Calculated properties

| crystal | space group | functional | result |
|---|---|---|---|
| orthorhombic calcium ferrate(IV) | - | DFT-r2SCAN | photon-energy span of the hyperbolic band 0.00 eV; metric chroma (C*) 11; L* colour parameter 66.2; CIELAB a* -1; colour coordinate b* -11; lowest principal plasma energy 3.41 eV |
| FeSiB | Cmcm | DFT-r2SCAN | photon-energy span of the hyperbolic band 0.40 eV; metric chroma (C*) 2; L* colour parameter 72.4; CIELAB a* 2; colour coordinate b* 0.0; lowest principal plasma energy 3.01 eV |
| δ-SnAu | - | DFT-r2SCAN | photon-energy span of the hyperbolic band 0.00 eV; metric chroma (C*) 3; L* colour parameter 91; CIELAB a* 0.00; colour coordinate b* 3; lowest principal plasma energy 6.95 eV |
| Ti3Nb2B6 | Cmmm | DFT-r2SCAN | photon-energy span of the hyperbolic band 0.00 eV; metric chroma (C*) 1; L* colour parameter 75; CIELAB a* -1; colour coordinate b* 1; lowest principal plasma energy 3.07 eV |
| Zr5Te4 | I4/m | DFT-r2SCAN | photon-energy span of the hyperbolic band 0.00 eV; metric chroma (C*) 7; L* colour parameter 70.5; CIELAB a* 4; colour coordinate b* 6; lowest principal plasma energy 2.39 eV |
| Cu9Mg2Sr | P63/mmc | DFT-r2SCAN | photon-energy span of the hyperbolic band 0.00 eV; metric chroma (C*) 8; L* colour parameter 87; CIELAB a* 3; colour coordinate b* 7; lowest principal plasma energy 3.90 eV |
| Ni13Mg2Ca3 | R-3m | r2SCAN+rVV10 | photon-energy span of the hyperbolic band 0.00 eV; metric chroma (C*) 4; L* colour parameter 82; CIELAB a* 0.00; colour coordinate b* 4; lowest principal plasma energy 2.72 eV |
| AlNi3Ca3 | Cmcm | DFT-r2SCAN | photon-energy span of the hyperbolic band 0.00 eV; metric chroma (C*) 1; L* colour parameter 78; CIELAB a* 1; colour coordinate b* -1; lowest principal plasma energy 2.17 eV |
| Ru3Mo | P-6m2 | DFT-r2SCAN | photon-energy span of the hyperbolic band 0.00 eV; metric chroma (C*) 3; L* colour parameter 86.6; CIELAB a* -3; colour coordinate b* -1; lowest principal plasma energy 6.50 eV |
| Hf4Se | I-42d | DFT-r2SCAN | photon-energy span of the hyperbolic band 0.00 eV; metric chroma (C*) 3; L* colour parameter 78; CIELAB a* 0.00; colour coordinate b* 3; planar-surface αs 45 % |
| InTe5 | Cm | r2SCAN+rVV10 | photon-energy span of the hyperbolic band 0.00 eV; metric chroma (C*) 2; L* colour parameter 90.3; CIELAB a* 0.00; colour coordinate b* -1; lowest principal plasma energy 3.96 eV |
| Pt3Te2 | R32 | DFT-r2SCAN | photon-energy span of the hyperbolic band 0.00 eV; metric chroma (C*) 6.7; L* colour parameter 79; CIELAB a* 0.00; colour coordinate b* 7; lowest principal plasma energy 3.75 eV |
| MAB phase manganese aluminium boride | - | DFT-r2SCAN | photon-energy span of the hyperbolic band 0.00 eV; metric chroma (C*) 3; L* colour parameter 73; CIELAB a* 3; colour coordinate b* 1; lowest principal plasma energy 3.52 eV |
| Au3Ca5 | I4/mcm | r2SCAN+rVV10 | photon-energy span of the hyperbolic band 0.00 eV; metric chroma (C*) 4; L* colour parameter 88; CIELAB a* -2; colour coordinate b* 3; lowest principal plasma energy 2.91 eV |
| YNi3Si2 | P6/mmm | DFT-r2SCAN | photon-energy span of the hyperbolic band 0.00 eV; metric chroma (C*) 2; L* colour parameter 71; CIELAB a* 1; colour coordinate b* 1; lowest principal plasma energy 3.85 eV |
| SnNb4C2 | Cmcm | DFT-r2SCAN | photon-energy span of the hyperbolic band 0.00 eV; metric chroma (C*) 7; L* colour parameter 78; CIELAB a* 0.00; colour coordinate b* 7; lowest principal plasma energy 2.82 eV |
| Al2In2Ba | I4/mmm | DFT-r2SCAN | photon-energy span of the hyperbolic band 0.04 eV; metric chroma (C*) 2; L* colour parameter 82.9; CIELAB a* -1; colour coordinate b* -2; lowest principal plasma energy 2.13 eV |
| RuNbB | Pmma | DFT-r2SCAN | photon-energy span of the hyperbolic band 0.00 eV; metric chroma (C*) 1; L* colour parameter 80; CIELAB a* 1; colour coordinate b* 0.0; second-highest principal plasma energy divided by the highest 0.54 |
| Al2La3Li | P-3m1 | DFT-r2SCAN | photon-energy span of the hyperbolic band 0.00 eV; metric chroma (C*) 3; L* colour parameter 80.2; CIELAB a* 2; colour coordinate b* -3; lowest principal plasma energy 1.82 eV |
| HfTiCN | R3m | r2SCAN+rVV10 | photon-energy span of the hyperbolic band 0.00 eV; metric chroma (C*) 12; L* colour parameter 56; CIELAB a* 7; colour coordinate b* -10; lowest principal plasma energy 6.16 eV |
| Y6IrSe5 | C2/m | r2SCAN+rVV10 | photon-energy span of the hyperbolic band 0.00 eV; metric chroma (C*) 10; L* colour parameter 58; CIELAB a* 10; colour coordinate b* 2; lowest principal plasma energy 1.70 eV |
| Fe6W6C | Fd-3m | DFT-r2SCAN | photon-energy span of the hyperbolic band 0.00 eV; metric chroma (C*) 4; L* colour parameter 80.9; CIELAB a* 0.00; colour coordinate b* 4; second-highest principal plasma energy divided by the highest 1 |
| Ga2Ir3Sr | P6/mmm | DFT-r2SCAN | photon-energy span of the hyperbolic band 0.00 eV; metric chroma (C*) 10; L* colour parameter 84; CIELAB a* 3; colour coordinate b* 10; lowest principal plasma energy 3.92 eV |
| AlCr3B4 | Pmmm | DFT-r2SCAN | photon-energy span of the hyperbolic band 0.00 eV; metric chroma (C*) 6; L* colour parameter 76; CIELAB a* -2; colour coordinate b* 5; planar-surface αs 46 % |